At the revPBE level, the (110) surface of L10 PtZn in P4/mmm (10.2 Å film) shows a D(E) averaged from about 0.2 eV below to about 0.2 eV above E$_{F}$ of 0.335 states/eV per atom.